DFT results

| formula | space group | method | optical absorption per unit volume of a small spherical particle in water between 400 and 700 nm [μm²/μm³] | optical absorption per unit volume of a small spherical particle in water between 700 and 1350 nm [μm²/μm³] |
|---|---|---|---|---|
| RuNb3B7 | #63 | r2SCAN meta-GGA | 14 | 3.1 |
| In2Cu9Hf | #166 | r2SCAN meta-GGA | 17 | 3.2 |
| Sc2IrPd | Fm-3m | r2SCAN meta-GGA | 25 | 5.0 |
| Co2MnGa | P4/mmm | r2SCAN meta-GGA | 10 | 6.5 |
| LuNi2SiH | Cmcm | r2SCAN meta-GGA | 16 | 7.0 |
| ordered HfAs0.75P0.25 | #164 | r2SCAN meta-GGA | 17 | 5.2 |
| Bi2Pd4Sr | #136 | r2SCAN meta-GGA | 24 | 4.8 |
| YFeRu | Imma | r2SCAN meta-GGA | 15 | 3.9 |
| Ga5ZnSr2 | #63 | r2SCAN meta-GGA | 12 | 4.7 |
| Al3AgSr3 | #12 | r2SCAN meta-GGA | 27 | 7.5 |
| In2IrRhMg4 | #187 | r2SCAN meta-GGA | 25 | 7.6 |
| BiSc4SbSe2 | #10 | r2SCAN meta-GGA | 15 | 10 |